DFT results

Calculations on oxidation of the Si-C bond of Si(OH)F₂-CH₃ (model cluster, low-k organosilicate) by aqueous PAA (3 further explicit waters, etchant at 1 mol/L, multistep oxidation) with ωB97M-V/SMD//B3LYP-D4 (remark: this method missed its lab check) yield a reactant complex (RC) electronic energy relative to infinitely separated reactants of -32.9 kJ mol⁻¹, an electronic energy of the first transition state relative to the separated reactants (2 Si-O bonds form and 3 H transfers) of 41.5 kJ/mol, a relative electronic energy of the adduct intermediate (separated reactants set to zero) of -13.6 kJ mol⁻¹ and a ΔE_el(separated reactants → product complex) of -374.1 kJ mol⁻¹. With ωB97M-V/SMD//B3LYP-D4, we obtain for H₃O⁺-assisted B–O bond scission by aqueous H₃PO₄ in the BF₂–OSi(OH)₃ cluster model of borosilicate glass (3 further explicit waters, etchant at 1 mol/L, its parts already together, associative path) (remark: this method missed its lab check) a reactant complex (RC) electronic energy relative to infinitely separated reactants of -59.2 kJ mol⁻¹, a ΔE_elec of TS1 (B–O formation, H transfer) vs. separated reactants of -45.7 kJ mol⁻¹, an electronic energy of INT1 (adduct) relative to the isolated reactants of -106.4 kJ mol⁻¹, a relative electronic energy of TS2 (H transfer, separated reactants as zero) of -64.8 kJ mol⁻¹, a ΔE_el(separated reactants → adduct IM2) of -82.3 kJ mol⁻¹ and an electronic energy of the third transition state (B–O bond breaking) with respect to the separated reactants of -38.2 kJ mol⁻¹. Calculations on Si–Si bond breaking by HF attack on Si(OH)₃-Si(SiH₃)₃ in water (cluster model for Si) (3 further explicit waters, etchant at 1 mol/L, associative path) with ωB97M-V/SMD//B3LYP-D4 (remark: this method missed its lab check) yield a reactant complex (RC) electronic energy relative to infinitely separated reactants of -41.9 kJ mol⁻¹, an E_el(TS1, Si-F formation) − E_el(separated reactants) of -14.0 kJ mol⁻¹, an electronic energy of INT1 (adduct) relative to the isolated reactants of -27.5 kJ mol⁻¹, a TS2 electronic energy referenced to the free reactants (Si-Si bond-breaking step) of -14.9 kJ mol⁻¹, an electronic energy change from the isolated reactants to the second intermediate (bond cleaved, center bearing a new group) of -35.8 kJ mol⁻¹ and an electronic energy of the third saddle point (H transfer) relative to the separated-reactant limit of -26.9 kJ mol⁻¹. With ωB97M-V/SMD//B3LYP-D4, we obtain for the oxidation of the Si–C bond in Si(OSiH₃)₂(OH)-CH₃ (a cluster model of a low-k organosilicate dielectric) by aqueous H₂O₂ (3 further explicit waters, etchant at 1 mol/L, multistep oxidation) (remark: this method missed its lab check) a reactant complex (RC) electronic energy relative to infinitely separated reactants of -37.0 kJ mol⁻¹, an electronic energy of the first transition state (Si–O bond formation with 2 hydrogen transfers) with respect to the isolated reactants of 40.6 kJ mol⁻¹, a relative electronic energy of the adduct intermediate (separated reactants set to zero) of 33.1 kJ mol⁻¹ and a ΔE_el(separated reactants → product complex) of -376.8 kJ mol⁻¹. Calculations on Si-C bond oxidation in Si(OSiH₃)(OH)₂-CH₃ (cluster model of a low-k organosilicate) by HO₂⁻, aqueous phase (3 further explicit waters, etchant at 1 mol/L, multistep oxidation) with ωB97M-V/SMD//B3LYP-D4 (remark: this method missed its lab check) yield a reactant complex (RC) electronic energy relative to infinitely separated reactants of -74.0 kJ mol⁻¹, an E_el(TS1, Si-O formation) − E_el(separated reactants) of -31.8 kJ mol⁻¹, a relative electronic energy of the adduct intermediate (separated reactants set to zero) of -52.9 kJ mol⁻¹ and a ΔE_el(separated reactants → product complex) of -410.8 kJ mol⁻¹. With ωB97M-V/SMD//B3LYP-D4, we obtain for the reaction in which HO₂⁻ in water oxidizes the silicon–silicon bond of the Si model cluster SiH(SiH₃)₂-SiH₃ (4 further explicit waters, etchant at 1 mol/L, multistep oxidation) (remark: this method missed its lab check) a reactant complex (RC) electronic energy relative to infinitely separated reactants of -30.0 kJ mol⁻¹, an E_el(TS1, Si-O formation) − E_el(separated reactants) of -24.2 kJ mol⁻¹, an intermediate (bond intact) ΔE_el vs. infinitely separated reactants of -41.9 kJ mol⁻¹, an electronic energy of transition state 2 with respect to the isolated reactants, Si-O formation, Si-Si cleavage, O-O cleavage and H transfer of -2.4 kJ mol⁻¹ and a ΔE_el(separated reactants → product complex) of -536.3 kJ mol⁻¹. Calculations on the aqueous oxidation of the Ge-H bond of GeH3-H by peracetic acid with HF (3 further explicit waters, etchant at 1 mol/L, its parts already together, one-step oxidation) with ωB97M-V/SMD//B3LYP-D4 (remark: this method missed its lab check) yield a reactant complex (RC) electronic energy relative to infinitely separated reactants of -14.3 kJ mol⁻¹ and a ΔE_el(separated reactants → product complex) of -421.8 kJ mol⁻¹. With ωB97M-V/SMD//B3LYP-D4, we obtain for F⁻-mediated splitting of Sc(OH)₂(H₂O)-OSc(OH)₂(H₂O) (Sc₂O₃ model cluster) at its Sc–O bond under aqueous conditions (3 further explicit waters, etchant at 1 mol/L, a path on which the metal first binds the new group) (remark: this method missed its lab check; includes the metal's uptake of water; the metal may hold too few waters; forms with a further bridge, which can be much lower, were left out) a reactant complex (RC) electronic energy relative to infinitely separated reactants of -159.2 kJ mol⁻¹, an E_el(TS1, Sc-F formation) − E_el(separated reactants) of -135.4 kJ mol⁻¹ and a ΔE(TS2, Sc–O cleavage + H transfer) vs. separated reactants of -130.4 kJ mol⁻¹. With ωB97M-V/SMD//B3LYP-D4, we obtain for the aqueous oxidation of the Si-P bond of Si(OH)3-PH2 (a cluster model of phosphorus-doped silicon) by peracetic acid (3 further explicit waters, etchant at 1 mol/L, multistep oxidation) (remark: this method missed its lab check) a reactant complex (RC) electronic energy relative to infinitely separated reactants of -42.1 kJ mol⁻¹, an electronic energy of the first transition state relative to the separated reactants (P-O forms, O-O breaks and H transfer) of 32.0 kJ/mol, an electronic energy of the first intermediate relative to the separated reactants (with the bond whole after the oxidant has split) of -372.6 kJ/mol, a ΔE‡_elec (separated reactants → TS2, Si–O bond formation) of -356.9 kJ mol⁻¹, an electronic energy of the second intermediate relative to the separated reactants (adduct after the oxidant has split) of -369.7 kJ/mol and an electronic energy of the third transition state relative to the separated reactants, Si-P breaks and 4 H transfers of -358.4 kJ mol⁻¹. Calculations on the aqueous cleavage of the Si-Ge bond of Si(GeH3)(OH)2-GeH3 (a cluster model of SiGe) by HF (1 further explicit water, etchant at 1 mol/L, associative path) with ωB97M-V/SMD//B3LYP-D4 (remark: this method missed its lab check) yield a reactant complex (RC) electronic energy relative to infinitely separated reactants of -28.1 kJ mol⁻¹, an electronic energy of the first transition state (Si–F bond formation with 2 hydrogen transfers) with respect to the isolated reactants of 24.3 kJ mol⁻¹, a relative electronic energy of the adduct intermediate (separated reactants set to zero) of 4.2 kJ mol⁻¹, a ΔE(TS2, Si–Ge cleavage + H transfer) vs. separated reactants of 30.2 kJ mol⁻¹ and a ΔE_el(separated reactants → product complex) of -141.5 kJ mol⁻¹. With ωB97M-V/SMD//B3LYP-D4, we obtain for F⁻-mediated splitting of Sn(OH)F₂-OSn(OH)₃ (SnO₂ model cluster) at its Sn–O bond under aqueous conditions (3 further explicit waters, etchant at 1 mol/L, a path on which the metal first binds the new group) (remark: this method missed its lab check; includes the metal's uptake of water; the metal may hold too few waters; forms with a further bridge, which can be much lower, were left out) a reactant complex (RC) electronic energy relative to infinitely separated reactants of -212.8 kJ mol⁻¹, an electronic energy of the intermediate (bond intact, new non-water ligand on the metal) relative to separated reactants of -262.7 kJ mol⁻¹, an electronic energy change from the isolated reactants to transition state 2 (Sn-O bond dissociation) of -194.6 kJ mol⁻¹ and a ΔE_el(separated reactants → product complex) of -220.3 kJ mol⁻¹. Calculations on the aqueous cleavage of the Ge-H bond of GeH2(GeH3)-H (a cluster model of germanium) by acid hydrolysis with H3O⁺ (3 further explicit waters, etchant at 1 mol/L, direct path with no adduct) with ωB97M-V/SMD//B3LYP-D4 (remark: this method missed its lab check) yield a reactant complex (RC) electronic energy relative to infinitely separated reactants of -23.3 kJ mol⁻¹, a relative electronic energy of the TS (Ge-O formation, Ge-H cleavage, 2 H transfers) vs. separated reactants of 89.4 kJ mol⁻¹ and a ΔE_el(separated reactants → product complex) of -10.0 kJ mol⁻¹. Calculations on the H₃O⁺-assisted cleavage of the Si–N bond of Si(NHSiH₃)₂(NH₂)-NH₂ (a Si3N4 model cluster) by H₃PO₄ in water (3 further explicit waters, etchant at 1 mol/L, its parts already together, associative path) with ωB97M-V/SMD//B3LYP-D4 (remark: this method missed its lab check) yield a reactant complex (RC) electronic energy relative to infinitely separated reactants of -98.8 kJ mol⁻¹, an E_el(TS1, Si-O formation) − E_el(separated reactants) of -94.4 kJ mol⁻¹, a relative electronic energy of the adduct intermediate (separated reactants set to zero) of -176.2 kJ mol⁻¹, an electronic energy change from the isolated reactants to transition state 2 (Si-N bond dissociation) of -138.1 kJ mol⁻¹ and a ΔE_el(separated reactants → product complex) of -200.3 kJ mol⁻¹. With ωB97M-V/SMD//B3LYP-D4, we obtain for the aqueous cleavage of the Si-O bond of SiF3-OSiH3 (a cluster model of SiO2) by water (no further explicit waters, etchant at 1 mol/L, associative path) (remark: this method missed its lab check) a reactant complex (RC) electronic energy relative to infinitely separated reactants of -16.8 kJ mol⁻¹, an E_el(TS1, Si-O formation) − E_el(separated reactants) of -10.3 kJ mol⁻¹, an electronic energy of INT1 (adduct) relative to the isolated reactants of -18.2 kJ mol⁻¹, a relative electronic energy of TS2 (H transfer, separated reactants as zero) of 88.4 kJ mol⁻¹, a ΔE_el(separated reactants → adduct IM2) of -0.6 kJ mol⁻¹ and an electronic energy of the third transition state (Si–O bond breaking) with respect to the separated reactants of 6.6 kJ mol⁻¹. Calculations on Si–N bond scission by N(CH₃)₄⁺/OH⁻ in water for the Si(NH₂)(OH)₂-NH₂ cluster model of silicon nitride (3 further explicit waters, etchant at 1 mol/L, its parts already together, associative path) with ωB97M-V/SMD//B3LYP-D4 (remark: this method missed its lab check) yield a reactant complex (RC) electronic energy relative to infinitely separated reactants of -74.8 kJ mol⁻¹, a ΔE_elec of TS1 (Si–O formation, H transfer) vs. separated reactants of -13.9 kJ mol⁻¹, an electronic energy of INT1 (adduct) relative to the isolated reactants of -63.7 kJ mol⁻¹, a relative electronic energy of TS2 (H transfer, separated reactants as zero) of -36.5 kJ mol⁻¹, a ΔE_el(separated reactants → adduct IM2) of -76.5 kJ mol⁻¹ and an electronic energy of the adduct (third intermediate) referenced to the infinitely separated reactants of -76.1 kJ mol⁻¹. With ωB97M-V/SMD//B3LYP-D4, we obtain for B-O bond breaking by aqueous HF etchant in a B(OH)F-OSi(OH)₃ cluster model of BSG (borosilicate glass) (3 further explicit waters, etchant at 1 mol/L, associative path) (remark: this method missed its lab check) a reactant complex (RC) electronic energy relative to infinitely separated reactants of -39.1 kJ mol⁻¹.